First-principles data

We ran DFT (r2SCAN) on rhombohedral gold indium oxide (AuInO2) (R-3m) and found that its incompressibility is 140 GPa.
When monoclinic AsSe2 (C2) is calculated with DFT (r2SCAN), the r2SCAN-calculated ε_inf is 10.09.